Simulation summary

the reaction Ti(N(CH3)2)3Cp(g) + 15/4 [AlH(CH3)2]2(g) → TiAl(s) + 13/2 Al(CH3)3(g) + 3 HCN(g) + 7/2 CH4(g) by ωB97M-V with measured sublimation enthalpies and rev-vdW-DF2's formation energy of the solid (remark: this method missed its lab check) -> reaction enthalpy at 298 K 2.87 eV
amorphous 2:3:1 indium-gallium-zinc oxide, O atom (bonded to 1 In and 2 Ga at 1.91 to 2.13 Å), quenched sample no. 1, free of defects by HSE06 on r2SCAN geometries (remark: such values missed their lab check; a learned potential made the glass) -> quadrupole coupling C_Q of ¹⁷O 5.63 MHz
PSG with a 1:8 P:Si atomic ratio (modeled as Si32P4O74), reaction Si-O + HF → Si-F + H-O of one molecule with one Si-O bond, pre-reaction complex at a representative 1.61 Å Si–O bond, attacked Si coordinated by 4 O, leaving O by 2 Si at 162° to that bond by r2SCAN+rVV10 (remark: the glass is a bond-switching model) -> distance from the attacked Si to the leaving O 1.61 Å, distance from the attacked Si to the molecule's F 3.36 Å, distance from the molecule's F to the transferred H 0.97 Å, distance from the leaving O to the transferred H 3.81 Å
amorphous 1:1:2 indium-gallium-zinc oxide, Zn atom (bonded to 4 O; 2.30 Å from the defect) at interstitial H (charge -1; as a hydroxyl; nearest metals Zn at 2.3 Å, Zn at 2.3 Å, Ga at 2.5 Å, Ga at 2.8 Å and In at 3.0 Å) by LAK on r2SCAN geometries (remark: such values missed their lab check; a learned potential made the glass; metals trap two of the electrons, and in HSE06 such forms are almost never as stable as charge +1) -> quadrupole coupling C_Q of ⁶⁷Zn 18.4 MHz
O interstitial in low-density amorphous InGaZnO4 (4.75 g/cm³), peroxide-type site, coordination in charge state 0: O_a (Ga 1.91 Å, In 2.21 Å), O_b (Zn 2.06 Å, In 2.22 Å) by HSE06 (relaxed in HSE06) (remark: a learned potential made the glass; not checked against measurements, and a related check on crystals missed; the RPA puts such levels lower in energy; one site in one model) -> transition level below conduction band (0/-2) 1.13 eV
β-silicon nitride (space group P63/m), P-for-N substitution, 6h N site, charge +1, 1 unpaired electron, no free-carrier scattering, 1e20 defects/cm³, averaged over directions by HSE06 (partly with r2SCAN force constants) + T-matrix and Boltzmann transport (remark: the same calculation in r2SCAN missed its lab check on dopants that give free carriers; leaves out scattering by the defect's spin or reorientation; this method makes the pure crystal's conductivity far too high) -> lattice thermal conductivity at 300 K (with only the defect's mass change) 165 W/(m K)
CH3CNHCH3 adsorbed on Ir(111) by optB88-vdW//rev-vdW-DF2 (remark: the same calculation in rev-vdW-DF2 missed its lab check) -> formation energy (against CH4(g), NH3(g) and H2(g)) 1.32 eV
WSSe/MoSe2 heterobilayer with AbA CaC stacking (WSSe on top, Se-W-S from bottom to top), stacking written from the bottom layer up, anion sites capitalized, lattice mismatch fully accommodated by strain by HSE06-D3(BJ) on r2SCAN+rVV10 geometries (remark: not checked against measurements) -> electrostatic potential step (vacuum above minus below) -669.3 mV
amorphous 2:1:1 indium-gallium-zinc oxide, O atom (bonded to 1 In, 1 Ga and 2 Zn at 1.91 to 2.16 Å), quenched sample no. 3, free of defects by DFT (r2SCAN) (remark: such values missed their lab check; a learned potential made the glass) -> quadrupole coupling C_Q of ¹⁷O -3.04 MHz, field-gradient asymmetry η 0.02
nickel-doped ZrO2 in the polar Pca2_1 phase, Ni on 6.25% of cation sites with compensating V_O on 3.12% of O sites, σ = 0, single SQS configuration, Zr30Ni2O62 by DFT-LDA (remark: not checked against measurements; the gap is narrow, which makes responses unsure) -> Hill bulk modulus 207 GPa, Hill shear modulus 85 GPa
(1,3-cyclohexadiene)(methylcyclopentadienyl)iridium adsorbed on hydroxylated α-Al2O3(0001), with 15.3 bridging OH per nm², coverage 0.73 per nm², intact by rev-vdW-DF2//r2SCAN+rVV10 (remark: not checked against measurements) -> adsorption energy (negative if bound) -0.76 eV
first intermediate in the aqueous oxidation of the Ga-P bond of Ga(OH)2(H2O)-PH2 (a cluster model of GaP) by Cl2, 3 further explicit waters, etchant at 1 mol/L, multistep oxidation; at this point: with the bond whole and no new group other than water on the metal after the oxidant has split by B3LYP-D4/C-PCM -> Ga-P distance (bond to the leaving group) 2.465 Å
amorphous In-Zn-O with In:Zn = 5:1, In atom (neighbours O at 2.07, 2.09, 2.11, 2.11 and 2.23 Å; nearest metal Zn at 3.10 Å), quenched sample no. 2, free of defects by r2SCAN ΔSCF (remark: not checked against measurements; a learned potential made the glass) -> core-level In 3d binding-energy shift (relative to its element's mean in the defect-free film) 0.04 eV
Mo–O bond cleavage in MoO2(OH)-OMoO2OH (a cluster model of MoO3) by HBr in aqueous solution, microsolvated by 3 additional H2O, c(preassociated etchant) = 1 mol/L, entering ligand first adds to the metal center by ωB97M-V/SMD//B3LYP-D4 (remark: this method missed its lab check; the vibrations don't confirm a saddle; the metal has fewer neighbors than in many solids, so may react far more easily than its film; the metal may hold too few waters; ωB97M-V's barriers on metals are below measured ones; forms with a further bridge, which can be much lower, were left out) -> gas-phase electronic part of the Gibbs energy barrier at 25 °C -61.4 kJ/mol, continuum solvation part of the Gibbs energy barrier at 25 °C 41.1 kJ/mol, zero-point part of the Gibbs energy barrier at 25 °C 11.0 kJ/mol, thermal enthalpy part of the Gibbs energy barrier at 25 °C -2.5 kJ/mol, entropic (-TΔS) part of the Gibbs energy barrier at 25 °C 63.3 kJ/mol
bare Mo(110), band of the symmetric Mo-N stretch of NH2 bonded to two Mo (mixed with the skeletal bend at Mo bonded to 10 Mo and N; one mode per cell) at the reacting site after the step NH3 → NH2* + H* (NH3 dissociates at a bond to H), 1.1 nm² cell by r2SCAN+rVV10 (remark: not checked against measurements; the product may have lower forms) -> infrared intensity (per cell, field normal to the surface) 0.9 km/mol
amorphous 2:2:1 indium-gallium-zinc oxide, In atom (bonded to 6 O; 3.24 Å from the defect) at interstitial H (charge +1; as a hydroxyl; nearest metals Ga at 2.5 Å, Ga at 2.5 Å, In at 2.6 Å, Ga at 2.7 Å and In at 3.1 Å) by DFT (r2SCAN) (remark: such values missed their lab check, which had only other elements; a learned potential made the glass) -> quadrupole coupling C_Q of ¹¹⁵In -234 MHz, field-gradient asymmetry η 0.51
orthorhombic TiSi2 (titanium disilicide) (space group Fddd), Ru-for-Ti substitution by DFT (r2SCAN) -> Bader charge of Ru -0.68 e, magnetic moment of Ru 0.0 μB, relaxation volume -5.7 Å³, shortest Ru-Si distance 2.53 Å, shortest Ru-Ti distance 3.21 Å
O-site F dopant in amorphous InGaZnO (In/Ga/Zn = 1/4/1), q = +1, fluoride, d(F–Ga) = 1.89 Å, 1.98 Å by DFT (r2SCAN) (remark: a learned potential made the glass) -> highest harmonic wavenumber of the defect's atoms, with the host held 481 cm-1, Bader charge of that F -0.80 e
w-GaN:Sc with Sc at 33.3% of cation sites, (0001) growth plane, -1% biaxial strain, disorder represented by a single quasi-random Ga32Sc16N48 supercell by DFT (r2SCAN) (remark: not checked against measurements) -> electromechanical coupling kt² 5.6 %
amorphous SiO2 film surface with an areal OH density of 4.1/nm², reaction O-H* + Mo(NtBu)2(NMe2)2 → O-Mo(NtBu)(NHtBu)(NMe2)2* (Mo(NtBu)2(NMe2)2 = bis(tert-butylimido)bis(dimethylamido)molybdenum), in-plane cell area 1.45 nm² by ωB97M-V//r2SCAN+rVV10 (remark: r2SCAN+rVV10 missed its lab check on barriers; a lower path may exist; one patch of a glass that a learned potential made; the reference surface relaxed to a lower form; the slab has a lower form) -> transition-state energy (relative to the separated reactants) -1.14 eV
non-polar orthorhombic (Pbcn) Hf0.5Zr0.5O2 with Lu on 3.12% of the cation sites and Ta on 3.12% of the cation sites, stress-free, one quasi-random Hf15Zr15LuTaO64 cell by r2SCAN+rVV10 -> mean Bader charge of Lu 2.23 e, mean Bader charge of Hf 2.74 e, mean Bader charge of Zr 2.70 e, mean Bader charge of Ta 3.05 e, mean Bader charge of O -1.36 e
C (space group Fd-3m), Cl migration by the interstitial mechanism, path: the lowest for long-range travel, charge +1 by DFT (r2SCAN) -> migration barrier 0.68 eV
the gas-phase dissociative ionization e⁻ + Si(OH)(OtBu)3 → Si(OtBu)3⁺ + OH + 2 e⁻ by ωB97M-V//ωB97X-D3(BJ) (remark: not checked against measurements) -> thermochemical threshold energy at 0 K 11.22 eV
amorphous 1:3:2 indium-gallium-zinc oxide, In atom (with a share of the trapped electrons; neighbours O at 2.20, 2.30 and 2.45 Å; nearest metal Ga at 3.03 Å; 2.65 Å from the defect) at interstitial H (charge -1; as a hydroxyl; nearest metals Zn at 2.4 Å, In at 2.7 Å, In at 2.8 Å, Ga at 2.8 Å and Ga at 3.0 Å) by DFT (r2SCAN) (remark: a learned potential made the glass; it may ionize in a larger cell; metals trap two of the electrons, and in HSE06 such forms are almost never as stable as charge +1) -> gain of s electrons in the atom's sphere (relative to the same atom without the defect) 0.38